Computed values

r2SCAN+U and HSE06 predicts that K2VO(P2O7) [#100] has a highest longitudinal piezoelectric constant e of 0.25 C m⁻², a maximum longitudinal piezoelectric strain constant of 6.3 pC/N, a largest piezoelectric shear constant d of 12.1 pC/N, an unsigned hydrostatic piezo coefficient dh of 4.5 pC/N, a maximum g33 over all directions of 137 mV m/N and a highest thickness coupling coefficient k_t² of 3.0 %.

r²SCAN gives Cu2Al2TeSe3 [C2] (at 600 K) a frequency ω at which the normalized cumulative κL reaches 50% of 29 1/cm and a frequency ω at which the normalized cumulative κL reaches 90% of 66 1/cm.